Compound & System & Functional & Remark & Result \\
\hline
a Si vacancy near the interface of SiO2 on Si0.75Ge0.25(110) strained to Si & 0.8 Å into the Si0.75Ge0.25 from interface 2, at a site bonded to 1 O + 3 Si & r²SCAN & one site in one model; includes a wider rearrangement of the stack; not converged with the cell's size; the same calculation in HSE06 missed its lab check & effective correlation energy U (charge -1) 0.56 eV \\
Al vacancy near the interface of SiO$_{2}$ on the polar faces of Al$_{0.25}$Ga$_{0.75}$N & 5.9 Å into the Al$_{0.25}$Ga$_{0.75}$N from interface 1, the metal face, (0001), of Al$_{0.25}$Ga$_{0.75}$N against SiO$_{2}$, site bonded to 4 N & TASK & one site in one model; not converged with the cell's size; an unsure charge correction; a broken-symmetry spin state; the same calculation in HSE06 missed its lab check & effective correlation energy U (charge -1) 0.53 eV \\
O vacancy close to the Ge(001)/HfO$_{2}$ interface & 0.4 Å into the amorphous HfO2 from interface 1, the upper (001) face of Ge against HfO2, at a site bonded to 2 Ge + 1 Hf & HSE06 & one site in one model; includes a wider rearrangement of the stack; the carrier is trapped on other atoms nearby; this method missed its lab check & effective correlation energy U (charge 0) 1.24 eV \\
near-interface W vacancy in the amorphous HfO$_{2}$/monolayer WSe$_{2}$ stack & 3.2 Å inside the 1L-WSe$_{2}$ from interface 1, site with 6 bonds to Se & HISS & one site in one model; the carrier is trapped on other atoms nearby; the defect moves or rebonds away from this site; not converged with the cell's size; the same calculation in HSE06 missed its lab check & effective correlation energy U (charge +2) 0.35 eV \\
interstitial Ga atom in the vicinity of the a-Al$_{2}$O$_{3}$/a-InGa$_{3}$Zn$_{2}$O$_{8}$ interface & site in a-Al$_{2}$O$_{3}$ at 5.2 Å from interface no. 2, coordinated by 4 O in the +3 state and by 1 O in the +1 state & HSE06 & one site in one model; this method missed its lab check & effective correlation energy U (charge +2) -0.53 eV \\
near-interface As vacancy in Al$_{2}$O$_{3}$/In$_{0.5}$Ga$_{0.5}$As(110) & site 5.0 Å inside In$_{0.5}$Ga$_{0.5}$As from interface 1, where the upper (110) face of In$_{0.5}$Ga$_{0.5}$As meets Al$_{2}$O$_{3}$, with 2 Ga and 2 In nearest neighbours & HSE06 & one site in one model; includes a wider rearrangement of the stack; this method missed its lab check & effective correlation energy U (charge 0) -0.44 eV \\
Hf_Mo near the amorphous HfO$_{2}$/MoS$_{2}$ monolayer heterointerface & 3.0 Å inside the 1L-MoS$_{2}$ from interface 2, site with 6 bonds to S & r2SCAN+rVV10 & one site in one model; a broken-symmetry spin state & effective correlation energy U (charge 0) 0.50 eV; effective correlation energy U (charge -1) 0.44 eV \\
interstitial H near the GeO$_{2}$/Ge(110) interface & 2.4 Å into Ge from interface 2, 2 Ge bonds at q = +1, 1 Ge bonds at q = -1 & r²SCAN & one site in one model; the same calculation in HSE06 missed its lab check & effective correlation energy U (charge 0) -0.47 eV \\
an N vacancy near the interface of Al2O3 on Al0.25Ga0.75N(0001) & 3.5 Å into the Al0.25Ga0.75N from interface 2, the N face, (000-1), of Al0.25Ga0.75N against Al2O3, at a site bonded to 4 Ga & TASK & one site in one model; not converged with the cell's size; the same calculation in HSE06 missed its lab check & effective correlation energy U (charge +2) -0.30 eV \\
W_Si close to the SiO$_{2}$–Si$_{3}$N$_{4}$ interface & interface 2, depth 1.2 Å into a-SiO$_{2}$, CN(N) = 1, CN(O) = 3 & HSE06 & one site in one model; includes a wider rearrangement of the stack; not converged with the cell's size; this method missed its lab check & effective correlation energy U (charge -1) -0.08 eV \\
a Si vacancy near the interface of pseudomorphic Si on Si0.75Ge0.25(001) & 7.4 Å into the Si from interface 1, at a site bonded to 4 Si & TASK & one site in one model; the same calculation in HSE06 missed its lab check & effective correlation energy U (charge +1) 0.07 eV; effective correlation energy U (charge 0) 0.66 eV; effective correlation energy U (charge -1) 0.16 eV \\
near-interface V_P at the Al$_{2}$O$_{3}$/InP(001) interface, In-terminated & 2.0 Å into the InP from interface 1, the upper cation-terminated (001) face of InP against Al$_{2}$O$_{3}$, site bonded to 4 In & HSE06 & one site in one model; includes a wider rearrangement of the stack; this method missed its lab check & effective correlation energy U (charge +2) -1.18 eV \\
interstitial H near the interface of amorphous Al2O3 on ZnO(11-20) & host a-Al$_{2}$O$_{3}$, depth from interface 1: 1.9 Å, bonded neighbors: 1 O at q = +1, 1 Al at q = -1 & HSE06 & one site in one model; this method missed its lab check & effective correlation energy U (charge 0) -3.74 eV \\
C vacancy near the interface of SiO$_{2}$ on the polar faces of 4H-SiC (model 3) & 6.4 Å deep in 4H-SiC from interface 1, SiO$_{2}$ on the (0001) Si face, 4-fold Si-coordinated site & HISS & one site in one model; the same calculation in HSE06 missed its lab check & effective correlation energy U (charge +1) 0.11 eV; effective correlation energy U (charge 0) 1.14 eV; effective correlation energy U (charge -1) 0.19 eV \\
interstitial O near the interface of amorphous Al2O3 on amorphous InGaZn4O7 & 0.7 Å into the amorphous Al2O3 from interface 1, bonded to 1 Al + 3 Zn at charge +1, bonded to 1 Al + 1 Ga + 1 Zn at charge -2 & HISS & one site in one model; the defect moves or rebonds away from this site; not converged with the cell's size; its depth differs with its charge; the same calculation in HSE06 missed its lab check & effective correlation energy U (charge 0) 0.73 eV \\
substitutional gallium (Ga_Hf) near the interface in an amorphous HfO$_{2}$-on-In$_{3}$GaZn$_{2}$O$_{8}$ stack, both layers amorphous & 0.1 Å from interface 1 in a-In$_{3}$GaZn$_{2}$O$_{8}$, coordinated by 6 O & HISS & one site in one model; involves a charge at which the stack's own anions bond to each other; the same calculation in HSE06 missed its lab check & effective correlation energy U (charge 0) -0.87 eV \\
O vacancy near the interface of HfO2/SiO2 on Si(001) (model 2) & 4.6 Å from the second SiO$_{2}$/HfO$_{2}$ interface, numbered 3, into amorphous HfO$_{2}$, 3 Hf bonded & HISS & one site in one model; not converged with the cell's size; a lower structure may be missing; the same calculation in HSE06 missed its lab check & effective correlation energy U (charge +1) -0.14 eV \\
arsenic vacancy (V_As) close to the interface of indium-terminated InAs(001) with HfO$_{2}$ & 1.9 Å into the InAs from interface 1, the upper cation-terminated (001) face of InAs against HfO$_{2}$, site bonded to 4 In & HSE06 & one site in one model; includes a wider rearrangement of the stack; not converged with the cell's size; this method missed its lab check & effective correlation energy U (charge 0) -0.26 eV; effective correlation energy U (charge -1) 0.70 eV; effective correlation energy U (charge -2) -0.31 eV; effective correlation energy U (charge -3) 0.95 eV \\
near-interface V_P, fully strained (pseudomorphic) In$_{0.5}$Ga$_{0.5}$P on GaAs(001) & 3.5 Å from interface 1 on the In$_{0.5}$Ga$_{0.5}$P side, at a site with 2 Ga and 2 In nearest neighbours & r²SCAN & one site in one model; the same calculation in HSE06 missed its lab check & effective correlation energy U (charge 0) 0.07 eV \\
interstitial O near the Al$_{2}$O$_{3}$/GaN(0001) interface & 3.8 Å into the amorphous Al2O3 from interface 1, the Ga face, (0001), of GaN against Al2O3, bonded to 2 Al + 1 Ga at charge 0, bonded to 2 Al + 1 Ga at charge -2 & HSE06 & one site in one model; includes a wider rearrangement of the stack; the defect moves or rebonds away from this site; this method missed its lab check & effective correlation energy U (charge -1) -0.75 eV \\
Ga substituting for As near the pseudomorphic In$_{0.5}$Ga$_{0.5}$As/InP(001) interface & 1.0 Å from interface 1 on the In$_{0.5}$Ga$_{0.5}$As side, at a site with 1 Ga and 3 In nearest neighbours & TASK & one site in one model; not converged with the cell's size; the same calculation in HSE06 missed its lab check & effective correlation energy U (charge +1) 0.24 eV; effective correlation energy U (charge 0) 0.53 eV; effective correlation energy U (charge -1) 0.47 eV \\
interstitial O atom in the vicinity of the a-HfO$_{2}$/a-SiO$_{2}$ interface & host a-SiO$_{2}$, depth from interface 1: 4.0 Å, bonded neighbors: 2 O at q = +2, 3 Hf at q = -2 & HSE06 & one site in one model; the defect moves or rebonds away from this site; its depth differs with its charge; this method missed its lab check & effective correlation energy U (charge +1) 0.29 eV; effective correlation energy U (charge 0) 0.87 eV \\
interstitial O in amorphous In-Ga-Zn oxide (In:Ga:Zn = 10:1:1) & at a site where it rests at charge 0 as a peroxide ion, with O bonded to In at 2.23 Å, In at 2.25 Å, and O bonded to Zn at 1.97 Å, In at 2.26 Å, In at 2.41 Å & HSE06 (relaxed in HSE06) & a learned potential made the glass; not checked against measurements, and a related check on crystals missed; one site in one model & effective correlation energy U -0.53 eV \\
Si substituting for Hf near the interface of orthorhombic-phase Hf$_{0.5}$Zr$_{0.5}$O$_{2}$(100) on amorphous SiO$_{2}$ & 6.3 Å inside o-Hf$_{0.5}$Zr$_{0.5}$O$_{2}$ from interface #1, site with 7 O neighbours & HISS & one site in one model; involves a charge at which the stack's own anions bond to each other; the same calculation in HSE06 missed its lab check & effective correlation energy U (charge +1) -0.39 eV \\
Mg on Hf's site near the interface of amorphous HfO2 on amorphous InGaZn4O7 & 0.7 Å into the amorphous HfO2 from interface 1, at a site bonded to 5 O & HISS & one site in one model; involves a charge at which the stack's own anions bond to each other; not converged with the cell's size; the same calculation in HSE06 missed its lab check & effective correlation energy U (charge +1) -0.68 eV; effective correlation energy U (charge -1) -0.57 eV \\
Ge vacancy near the interface of a pseudomorphic Ge layer grown on Si(001) & 2.2 Å into the Ge from interface 1, at a site bonded to 4 Ge & r²SCAN & one site in one model; the same calculation in HSE06 missed its lab check & effective correlation energy U (charge -1) 0.23 eV \\
an O vacancy near the interface of amorphous SiO2 on monolayer MoS2 & 7.5 Å into the amorphous SiO2 from interface 1, at a site bonded to 2 Si & r2SCAN+rVV10 & one site in one model; includes a wider rearrangement of the stack; not converged with the cell's size; the same calculation in HSE06 missed its lab check & effective correlation energy U (charge +1) -2.68 eV \\
single Si vacancy in the near-interface region of Al$_{2}$O$_{3}$ on (001)-oriented Si & 8.6 Å into the Si from interface 2, the lower (001) face of Si against Al2O3, at a site bonded to 4 Si & HSE06 & one site in one model; a nearby site is lower; a lower state of another sort isn't counted; not converged with the cell's size; a broken-symmetry spin state; this method missed its lab check & effective correlation energy U (charge -1) 0.21 eV \\
near-interface N vacancy in Si$_{3}$N$_{4}$/GaN(1$\bar{1}$00) & 1.3 Å from interface 2 in a-Si$_{3}$N$_{4}$, coordinated by 3 Si & HISS & one site in one model; not converged with the cell's size; the same calculation in HSE06 missed its lab check & effective correlation energy U (charge 0) -0.62 eV \\
substitutional nitrogen (N_O) near the interface in an amorphous HfO$_{2}$-on-InGa$_{3}$Zn$_{2}$O$_{8}$ stack, both layers amorphous & 5.5 Å from interface 1 in a-HfO$_{2}$, coordinated by 4 Hf & HSE06 & one site in one model; includes a wider rearrangement of the stack; not converged with the cell's size; this method missed its lab check & effective correlation energy U (charge +4) 0.65 eV; effective correlation energy U (charge +3) -0.58 eV \\
interstitial H near the interface of Al2SiO5 on GaN(0001) & 2.8 Å into the amorphous Al2SiO5 from interface 2, the N face, (000-1), of GaN against Al2SiO5, bonded to 1 O at charge +1, bonded to 1 Al at charge -1 & HISS & one site in one model; not converged with the cell's size; its depth differs with its charge; the same calculation in HSE06 missed its lab check & effective correlation energy U (charge 0) -3.38 eV \\
interstitial O atom in the vicinity of the a-La$_{2}$O$_{3}$/a-SiO$_{2}$ interface & at a depth of 3.2 Å in amorphous La$_{2}$O$_{3}$ from interface 1, bonded to 4 La + 1 O for q = +2 and to 4 La for q = -2 & r²SCAN & one site in one model; includes a wider rearrangement of the stack; the defect moves or rebonds away from this site; not converged with the cell's size; the same calculation in HSE06 missed its lab check & effective correlation energy U (charge +1) -0.74 eV \\